Simulation summary

- Cu diffusion along the Σ19 (331)[1-10] symmetric tilt grain boundary in fcc Al: r²SCAN (remark: this method missed its lab check) energy of the substitutional Cu above the most stable state of Cu there 0.11 eV, energy of the pair of substitutional Cu and a vacancy on Al sites above the most stable state of Cu there 0.51 eV, energy of the Cu interstitial or interstitialcy above the most stable state of Cu there 0.00 eV
- grain boundary diffusion of Cu along the Σ7 (321)[-111] symmetric tilt boundary in fcc Rh: GGA-PBEsol (remark: the same calculation in r2SCAN missed its lab check) energy of the substitutional Cu above the most stable state of Cu there 0.00 eV, energy of the pair of substitutional Cu and a vacancy on Rh sites above the most stable state of Cu there 1.06 eV, energy of the Cu interstitial or interstitialcy above the most stable state of Cu there 0.93 eV
- Cu diffusion along the coincidence interface of Ru(0001) with TiN(001), commensurate 16:11 interface supercell, rotated 4.3°, TiN strained 3.1%/-0.2%: RPBE (remark: the same calculation in r2SCAN missed its lab check; an idealized interface) energy of the substitutional Cu above the most stable state of Cu there 0.00 eV, energy of the pair of substitutional Cu and a vacancy on Ru sites above the most stable state of Cu there 0.40 eV